{"compound": "NdLuF6", "space_group": "P321", "method": "DFT-r2SCAN", "E_form [eV/atom]": -4.40}
{"compound": "CoIr2SeS3", "space_group": "R-3m", "system": "(0001) surface", "method": "r²SCAN+rVV10", "work function Φ [eV]": 5.26}
{"compound": "Pb3ZnLa2Ba3", "space_group": "P63/mcm", "method": "DFT-r2SCAN", "net magnetic moment μ [μB/atom]": 0.00}
{"compound": "ScYLi2C2", "space_group": "P-4m2", "method": "DFT-HSE06", "calculated Eg (direct) [eV]": 1.27}
{"compound": "VAlO4", "space_group": "P3121", "method": "r²SCAN+D4", "mass per unit volume [g/cc]": 2.64}
{"compound": "cubic TaKO3", "method": "DD-RSH-CAM with spin-orbit coupling", "calculated E_gap [eV]": 4.45, "experiment": "band gap 3.4 eV"}
{"compound": "Rb3CuO2F2", "space_group": "Cmcm", "system": "(150) surface", "method": "r²SCAN+rVV10", "surface formation energy [J/m2]": 0.40}
{"compound": "VNiO3", "space_group": "P-1", "method": "r²SCAN+U", "mass per unit volume [g/cc]": 5.33, "formation energy ΔEcp relative to the most competing phases [meV per atom]": 12}
{"compound": "In4Te2S", "space_group": "P2/m", "method": "r²SCAN+rVV10", "lattice thermal conductivity along the most conductive direction at 300 K (BTE, r2SCAN) [W m-1 K-1]": 0.57}
{"compound": "AlFe2NiTe2", "space_group": "P63/mmc", "method": "DFT-r2SCAN", "net magnetic moment μ [μB/atom]": 0.00}
{"compound": "TlSe-type InGaSe2", "space_group": "I4/mcm", "system": "(110) surface", "method": "r²SCAN+rVV10", "surface formation energy [J/m2]": 0.26}
{"compound": "Be2LiCsI3BrCl2", "space_group": "P1", "method": "r²SCAN+rVV10", "E_form [eV/atom]": -1.42}
{"compound": "CaSi4C3N10", "space_group": "P2", "method": "PBE0, of the electrons alone, at long wavelengths", "RI": 1.787, "birefringence magnitude": 0.398}
{"compound": "GaSi2Se", "space_group": "P-3m1", "method": "DFT-HSE06", "calculated Eg (direct) [eV]": 1.58}
{"compound": "BiRhLi", "space_group": "P63/mmc", "method": "DFT-r2SCAN", "net magnetic moment μ [μB/atom]": 0.00}
{"compound": "CuNiSc2", "space_group": "Fm-3m", "method": "r²SCAN+rVV10", "shear elastic modulus [GPa]": 44, "Young's modulus E [GPa]": 116}
{"compound": "TiMgO2F2", "space_group": "Cmmm", "method": "DFT-r2SCAN", "E_form [eV/atom]": -3.50}
{"compound": "BaZnBe2B2O6F2", "space_group": "P-3", "method": "DFT-HSE06", "remark": "without LO-TO splitting", "top zone-centre optical mode [cm-1]": 1276}
{"compound": "Ta5W4B2", "space_group": "Cmmm", "method": "DFT-r2SCAN", "bulk elastic modulus [GPa]": 273}
{"compound": "Zr3Pt2CuPb3", "space_group": "P3m1", "method": "a learned potential, on a structure that the potential relaxed and DFT didn't", "mean atomic volume of the structure optimised with a machine-learned potential and not with DFT [Å³ per atom]": 21.38, "ΔEf with both energy and relaxation from an ML potential instead of DFT [eV/atom]": -0.536, "machine-learned force field energy above the hull of competing phases (MLFF-optimised geometry, not optimised by DFT) [meV per atom]": 71}
{"compound": "YGaB2O6", "space_group": "R-3", "method": "DFT-r2SCAN", "shear elastic modulus [GPa]": 79, "Young's modulus E [GPa]": 205}
{"compound": "Mo3KSe3", "space_group": "P63/m", "method": "DFT-r2SCAN", "variation of reflectance R with polarisation at 555 nm [points]": 19}
{"compound": "InAu5Si", "space_group": "P4/mmm", "method": "G₀W₀@r²SCAN", "excited-electron lifetime at 2 eV from one-shot GW [fs]": 13.6, "inelastic mean free path (IMFP) of 2 eV electrons from G₀W₀ [nm]": 13.3, "inelastic mean free path (IMFP) of 5 eV electrons from G₀W₀ [nm]": 2.5, "quasihole lifetime at 2 eV from one-shot GW [fs]": 13.6, "inelastic mean free path (IMFP) of 2 eV holes from G₀W₀ [nm]": 10.7}
{"compound": "Mg4YKS6", "space_group": "R-3m", "system": "temperature: 300", "method": "Boltzmann equation in r²SCAN", "average lattice thermal conductivity at 300 K from the Boltzmann transport equation with r2SCAN [W m-1 K-1]": 9.12, "minimum over directions of the r2SCAN lattice thermal conductivity (LTC) at 300 K [W m-1 K-1]": 3.25, "κph anisotropy (most conductive over least conductive direction) at T = 300 K in r2SCAN": 3.7, "mode-averaged phonon linewidth normalized by frequency at 300 K with the r2SCAN meta-GGA [%]": 1.0, "ratio of coherence conductivity κc to total lattice thermal conductivity κL at 300 K (BTE with the r2SCAN functional) [%]": 1.78}
{"compound": "Ca2GeTeO7", "space_group": "Imma", "system": "carriers: both", "method": "HSE06 with spin-orbit coupling where it matters, averaged at 300 K, over all directions", "avg. mh* at the HSE06 level [m_0]": 1.87}
{"compound": "half-Heusler BiRhHf", "method": "r²SCAN+rVV10", "E_form [eV/atom]": -0.74}
{"compound": "HF", "space_group": "Cmc21", "method": "r²SCAN+rVV10", "mass per unit volume [g/cc]": 2.03, "formation energy ΔEcp relative to the most competing phases [meV per atom]": -1636, "cohesive energy [eV/atom]": 3.27, "experiment": "density 1.663 g/cm³ (solid, solid state)"}
{"compound": "L12 Pt3Fe", "space_group": "Pm-3m", "method": "DFT-r2SCAN", "mass per unit volume [g/cc]": 18.17, "formation energy ΔEcp relative to the most competing phases [meV per atom]": -32, "cohesive energy [eV/atom]": 5.73, "density of states at the Fermi level [per eV per atom]": 0.73, "experiment": "density 18.41 g/cm³ (isoferroplatinum, calculated from X-ray cell)"}
{"compound": "WHfBaKO6", "space_group": "F-43m", "system": "(110) facet", "method": "r²SCAN+rVV10", "surface formation energy [J/m2]": 1.80}
{"compound": "Na2Hf3O6(O2)", "space_group": "P21/m", "method": "r²SCAN0", "static dielectric constant κ": 11.8}
{"compound": "Te2O5", "space_group": "P21212", "method": "DFT-HSE06", "net magnetic moment μ [μB/atom]": 0.00}
{"compound": "BaInO", "space_group": "Pmma", "method": "DFT-r2SCAN", "mass per unit volume [g/cc]": 6.42, "formation energy ΔEcp relative to the most competing phases [meV per atom]": 99, "cohesive energy [eV/atom]": 4.19, "density of states at the Fermi level [per eV per atom]": 0.15}